We ran PBE on Pt$_2$NiGe$_2$ (space group No. 38) (at 2.5 GPa) and found that its unit-cell edge length a is 7.508 Å, its lattice parameter b is 3.430 Å, its c-axis length is 11.89 Å, its density is 12.88 g cm⁻³, its average distance from each atom to its closest neighbor is 2.489 Å and its min. Ge–1NN distance is 2.443 Å.
We ran PBEsol on Nb$_5$CN$_4$ (space group No. 187) (at 12 GPa) and found that its unit-cell edge length a is 2.915 Å, its c-axis length is 14.12 Å, its density is 8.512 g cm⁻³, its average distance from each atom to its closest neighbor is 2.185 Å, its min. N–1NN distance is 2.175 Å and its longest center-to-vertex distance in the N coordination polyhedron is 2.225 Å.
We ran r2SCAN on a nanosheet of Sb$_2$Te$_3$ and found that its unit-cell edge length a is 4.294 Å, its average distance from each atom to its closest neighbor is 3.037 Å and its z$_{max}$ − z$_{min}$ of the atomic positions is 7.371 Å.
When ordered In$_{0.5}$Ga$_{0.5}$Te (space group No. 23) (biaxially strained by +1% in the (010) plane) is calculated with PBE, the unit-cell edge length a is 7.076 Å, the lattice parameter b is 8.325 Å, the c-axis length is 8.575 Å, the density is 5.782 g cm⁻³, the average distance from each atom to its closest neighbor is 2.916 Å and the min. Ga–1NN distance is 2.695 Å.